DFT results

Crystal; Case; Theory; Remark; Result
monoclinic hafnia; hafnium-site technetium, net spin 0 μB at charge +3 and 1 μB at charge +2; DD-r2SCAN; such values missed their lab check; emission width at 0 K (electron capture at charge +3) 0.52 eV
beta-trisilicon tetranitride; V_{N}-Si_{N} pair, N sites with 3 Si ligands, mean bond length 1.73 Å, and 3 Si ligands, mean bond length 1.74 Å, net spin moment 0 μB when the charge is +2 and 1 μB when it is +1, metastable geometry at charge +1; HISS; such values missed their lab check; "emission width at 0 K (electron capture at charge +2) 0.55 eV; emission width at 0 K (hole capture at charge +1) 0.56 eV"